| Compound | Space group | Method | Remark | Energy of mixing from Sn and Si in the I41/amd structure [meV/atom] |
|---|---|---|---|---|
| Sn3Si | P-4m2 | PBE | doubtful: it includes the strain energy of another functional's geometry | 150.3 |
| Sn7Si | I-42m | LDA | doubtful: the cell and its end members may not have kept one structure | 55.56 |